Simulation summary

| compound | space group | system | theory | result |
|---|---|---|---|---|
| (001)-oriented C6H2Cl3OTl surface | C2/c | terminated by H over Cl | r2SCAN+rVV10 | shift of the outer H atoms toward the vacuum, relative to the slab midplane 0.07 Å |
| Ni3Ir2 intermetallic | R-3m | (10-11) surface plane, terminated by half a layer of Ni over Ni and Ir | r2SCAN meta-GGA | shift of the outer Ni atoms toward the vacuum, relative to the slab midplane -0.26 Å |
| Ba2Sr3Sb4 | P21/c | (010) surface, ending in Ba over Sr | r2SCAN+rVV10 | shift of the outer Ba atoms toward the vacuum, relative to the slab midplane -0.22 Å |
| (001)-oriented nickel gallate surface | P4122 | terminated by half a layer of Ga over NiGaO4 | r2SCAN+U | shift of the outer Ga atoms toward the vacuum, relative to the slab midplane -0.84 Å |
| K6CoS4 | P63mc | (10-10) surface, ending in K over 2 K | r2SCAN+rVV10 | shift of the outer K atoms toward the vacuum, relative to the slab midplane -0.18 Å |
| C12H8N4S4Zn | C2/c | (010) surface, ending in 2 S (out of C2H2S2) over 2 C (out of C2H2), 2 N (out of ZnN2), 2 S, Zn (out of ZnN2), 2 H, 2 H (out of C2H2), 2 C, 2 C, 2 N, 2 C, C2H2 (out of C2H2S2) and 2 H | r2SCAN+rVV10 | shift of the outer S atoms toward the vacuum, relative to the slab midplane -0.42 Å |
| SrAl2 | Imma | (101) surface, ending in Sr over 2 Al | r2SCAN meta-GGA | shift of the outer Sr atoms toward the vacuum, relative to the slab midplane -0.07 Å |
| GdAuSn intermetallic | P63mc | (10-10) surface plane, terminated by half a layer of Gd over AuSn | r2SCAN meta-GGA | shift of the outer Gd atoms toward the vacuum, relative to the slab midplane -0.51 Å |
| CuCrZrS4 | Imma | (011) surface, ending in half a plane of Cr over Cu | r2SCAN meta-GGA | shift of the outer Cr atoms toward the vacuum, relative to the slab midplane -0.49 Å |
| MgZr2Ag intermetallic | P4mm | (100) surface plane, terminated by half a layer of ZrAg over MgZr | r2SCAN meta-GGA | shift of the outer Zr atoms toward the vacuum, relative to the slab midplane -0.21 Å; shift of the outer Ag atoms toward the vacuum, relative to the slab midplane -0.07 Å |
| (100)-oriented CdKGeAs2 surface | P-1 | terminated by K over K and 2 As | r2SCAN+rVV10 | shift of the outer K atoms toward the vacuum, relative to the slab midplane -0.48 Å |
| (221)-oriented Zr8C3N2 surface | C2/m | terminated by Zr8C3N2 over Zr8C3N2 | r2SCAN meta-GGA | shift of the outer N atoms toward the vacuum, relative to the slab midplane 0.03 Å; shift of the outer C atoms toward the vacuum, relative to the slab midplane 0.05 Å |